| compound | case | theory | remark | result |
|---|---|---|---|---|
| Ni at the Ir(111)/TiN(111) coincidence interface with N-terminated TiN | one solute atom per 1.02 nm², matched at 16:13 surface cells, rotated by 13.9°, TiN strained by 0.8% and 0.8% | r2SCAN meta-GGA | not checked against measurements; an idealized interface, with no sites tried inside the TiN | fracture-surface segregation energy of a solute from a substitutional site in bulk Ir to the TiN fracture surface, negative if bound -0.10 eV |
| a-InGaZnO4 | O atom (bonded to 2 In and 1 Ga; 3.67 Å from the defect) at interstitial H (charge -1; as a hydroxyl; nearest metals Ga at 2.6 Å, Ga at 2.7 Å, In at 2.9 Å, Ga at 3.0 Å and Ga at 3.4 Å) | LAK on r2SCAN geometries | such values missed their lab check; a learned potential made the glass; metals trap two of the electrons, and in HSE06 such forms are almost never as stable as charge +1; includes a lasting rearrangement of the glass | C_Q(¹⁷O) 4.68 MHz |